Simulation summary

amorphous InGaZnO4 (cooled at 270 K/ps), O atom (bonded to 1 In and 2 Ga; 3.41 Å from the defect) at an O vacancy holding one H (charge +1; as H on metal; the missing O was bonded to 1 In, 1 Ga and 2 Zn; nearest metals Ga at 1.9 Å, Zn at 2.0 Å, In at 2.1 Å, Zn at 2.6 Å and Ga at 3.5 Å) / r2SCAN meta-GGA (remark: not checked against measurements; a learned potential made the glass; without the cell's charged background, about 0.2 eV higher per unit of positive charge; with the core hole its sign may differ) / initial-state O 1s binding energy relative to the average for oxygen in the defect-free film -0.31 eV / O 1s binding energy shift without final-state effects, relative to the same atom in the absence of the defect -0.23 eV